r2SCAN gives PtAl₂ (No. 225) (fluorite structure, (111)[1̄1̄2] shear, other stress components relaxed) (remark: past the first instability in r2SCAN) a minimum Al–Al distance at maximum stress among atoms that are neighbors in the unstrained crystal of 2.86 Å, a maximum Al-Al distance at maximum stress among pairs that are neighbors at zero strain of 3.29 Å, a smallest platinum–aluminum separation at maximum stress between atoms that were neighbours at zero strain of 2.54 Å and a longest Pt-Al distance at maximum stress among pairs that are neighbours in the undeformed lattice of 2.57 Å.